Simulation summary

- orthorhombic NbIr [#51], niobium-site zirconium (site 1 of 2), 1 in 12: TM (remark: doubtful: it includes the strain energy of another functional's geometry) substitution energy -0.14 eV
- monoclinic PbMnBr4 [#10], two-dimensional structure, 3 layers: r2SCAN+rVV10 largest spin moment on one atom 4.625 μB
- orthorhombic YScGa [#62]: r2SCAN+SOC formation energy -0.56 eV/atom
- hexagonal RbZnP [#187], phosphorus-site tellurium, 1 in 12: r2SCAN lattice constant a 4.114 Å, lattice constant c 5.500 Å, mean distance from the doped site to its 3 nearest neighbours 2.700 Å, change in volume per atom 2.903 %
- hexagonal BaMnCO3F2 [#176], barium-site strontium, 1 in 6: LDA+U net spin moment of the cell 30 μB, largest spin moment on one atom 4.620 μB
- cubic Zn2TiO4 [#227], neutral zinc-site vacancy, 28-atom cell, from the pure elements: PET-OMat-S (machine-learned potential) formation energy 5.10 eV
- rhombohedral CoAgCu2 [#160], (11-20) slab, 3.9 Å film: HSE06 net magnetic moment 0.54 μB/atom
- tetragonal NiNbGe2 [#129], neutral interstitial niobium, 32-atom cell: PBEsol largest spin moment on one atom 0.000 μB
- orthorhombic Hf2Nb2CN2 [#44], (010) slab, 8.9 Å film: PBEsol work function 3.31 eV
- monoclinic RbCrCl3 [#15], (100) slab, 12.0 Å film: r2SCAN+rVV10 (remark: not the ground state) ionization energy 3.85 eV
- rhombohedral beta-CuCNS, sulfur-site antimony, 1 in 8: r2SCAN lattice constant a 3.844 Å, lattice constant c 16.50 Å, mean distance from the doped site to its nearest neighbour 2.084 Å, change in volume per atom 3.765 %
- chalcopyrite AgGaSe2 [#122], gallium-site zinc, 1 in 10: HSE06 theoretical widest gap near the Fermi level 1.375 eV, theoretical gap between filled and empty levels 0.000 eV; vs measured: undoped AgGaSe2 (chalcopyrite, I-42d): band gap = 1.83 eV (300 K)
- TiMo2Se2Te4 [P3m1], Sb substituting for Te (site 2 of 4), 1 in 16: M06-SX (remark: doubtful: a hybrid seldom loses a moment, so this one has probably kept a false state from its start) theoretical gap between filled and empty levels 0.000 eV, net spin moment of the cell 0.000 μB, largest spin moment on one atom 0.002 μB
- hexagonal TaCrB4 [#191]: PBEsol net magnetic moment 0.29 μB/atom
- CrRh7 [Fm-3m]: r2SCAN lattice constant a 7.589 Å
- trirutile Ta2VO6, vanadium-site aluminum, 1 in 4: r2SCAN (remark: not the ground state; doubtful: the moment doesn't fit the electron count, so bands are partly filled on this k-mesh) net spin moment of the cell 8.651 μB, largest spin moment on one atom 2.192 μB